Compound & Symmetry & Theory & Remark & Result \\
\hline
Sr3Fe3SbSi2O14 & P321 & r2SCAN+U and HSE06 & signs depend on the cell's orientation & piezoelectric stress coefficient (e11) -0.52 C/m²; piezoelectric stress coefficient (e14) -0.01 C/m² \\
Al4B6O15 & R3 & r2SCAN meta-GGA & signs depend on the cell's orientation & piezoelectric stress coefficient (e11) 0.02 C/m²; piezoelectric stress coefficient (e14) 0.02 C/m²; piezoelectric stress coefficient (e15) -0.01 C/m²; piezoelectric stress coefficient (e22) -0.15 C/m²; piezoelectric stress coefficient (e31) -0.04 C/m²; piezoelectric stress coefficient (e33) 0.06 C/m² \\
Mg2CdZn2Se5 & Imm2 & r2SCAN+rVV10 and r2SCAN & signs depend on the cell's orientation & piezoelectric stress coefficient (e15) -0.18 C/m²; piezoelectric stress coefficient (e24) 0.19 C/m²; piezoelectric stress coefficient (e31) -0.14 C/m²; piezoelectric stress coefficient (e32) 0.16 C/m²; piezoelectric stress coefficient (e33) 0.00 C/m² \\
Bi$_{6}$ZrO$_{8}$(PO$_{4}$)$_{2}$ & C2 & r2SCAN meta-GGA & signs depend on the cell's orientation & piezoelectric stress coefficient (e34) 0.98 C/m²; piezoelectric stress coefficient (e36) -0.56 C/m² \\
Y$_{2}$CuAuO$_{4}$ & P-6m2 & r2SCAN meta-GGA & signs depend on the cell's orientation & piezoelectric stress coefficient (e22) -0.06 C/m² \\
BaSrTeS & R3m & r2SCAN+rVV10 and r2SCAN & signs depend on the cell's orientation & piezoelectric stress coefficient (e15) 0.08 C/m²; piezoelectric stress coefficient (e22) -0.08 C/m²; piezoelectric stress coefficient (e31) 0.08 C/m²; piezoelectric stress coefficient (e33) -0.01 C/m² \\
Ca4O(PO4)2 & P21 & r2SCAN meta-GGA & signs depend on the cell's orientation & piezoelectric stress coefficient (e14) 0.07 C/m²; piezoelectric stress coefficient (e16) -0.17 C/m²; piezoelectric stress coefficient (e21) -0.14 C/m²; piezoelectric stress coefficient (e22) 0.03 C/m²; piezoelectric stress coefficient (e23) 0.00 C/m²; piezoelectric stress coefficient (e25) -0.05 C/m² \\
Y$_{3}$Au$_{3}$Sb$_{4}$ & I-43d & r2SCAN meta-GGA & signs depend on the cell's orientation & piezoelectric stress coefficient (e14) -0.94 C/m² \\
BaAg$_{2}$SiSe$_{2}$S$_{2}$ & C2 & r2SCAN+rVV10 and r2SCAN & signs depend on the cell's orientation & piezoelectric stress coefficient (e34) 0.00 C/m²; piezoelectric stress coefficient (e36) -0.05 C/m² \\
AgCrTeO6 & Cc & r2SCAN and HSE06 & signs depend on the cell's orientation & piezoelectric stress coefficient (e31) 0.17 C/m²; piezoelectric stress coefficient (e32) -0.20 C/m²; piezoelectric stress coefficient (e33) 0.47 C/m²; piezoelectric stress coefficient (e35) 0.23 C/m² \\
Zn$_{2}$CoO$_{4}$ & P4$_{1}$22 & r2SCAN+U and HSE06 & signs depend on the cell's orientation & piezoelectric stress coefficient (e14) 0.03 C/m² \\
InVSbF6 & P3 & r2SCAN+U+rVV10 and HSE06 & signs depend on the cell's orientation & piezoelectric stress coefficient (e11) 0.50 C/m²; piezoelectric stress coefficient (e14) -0.16 C/m²; piezoelectric stress coefficient (e15) 0.05 C/m²; piezoelectric stress coefficient (e22) 0.36 C/m²; piezoelectric stress coefficient (e31) 0.50 C/m²; piezoelectric stress coefficient (e33) 0.53 C/m² \\
MgS & R3m & r2SCAN meta-GGA & signs depend on the cell's orientation & piezoelectric stress coefficient (e15) -0.19 C/m²; piezoelectric stress coefficient (e22) 0.05 C/m²; piezoelectric stress coefficient (e31) -0.24 C/m²; piezoelectric stress coefficient (e33) 0.55 C/m² \\
Ba3NbO6 & P1 & r2SCAN and HSE06 & signs depend on the cell's orientation & piezoelectric stress coefficient (e11) 0.81 C/m²; piezoelectric stress coefficient (e12) 0.40 C/m²; piezoelectric stress coefficient (e13) -0.13 C/m²; piezoelectric stress coefficient (e14) 0.18 C/m²; piezoelectric stress coefficient (e15) 0.23 C/m²; piezoelectric stress coefficient (e16) 0.43 C/m² \\
CuGaTeSe & Cc & r2SCAN+rVV10 and r2SCAN & signs depend on the cell's orientation & piezoelectric stress coefficient (e11) -0.04 C/m²; piezoelectric stress coefficient (e12) 0.00 C/m²; piezoelectric stress coefficient (e13) -0.02 C/m²; piezoelectric stress coefficient (e15) 0.06 C/m²; piezoelectric stress coefficient (e24) -0.06 C/m²; piezoelectric stress coefficient (e26) 0.02 C/m² \\
half-Heusler LiAlSi & - & r2SCAN meta-GGA & signs depend on the cell's orientation & piezoelectric stress coefficient (e14) 0.48 C/m² \\